Calculated properties

- NaSr2Ga7 (space group C222): r2SCAN meta-GGA net magnetization 0.00 μB/atom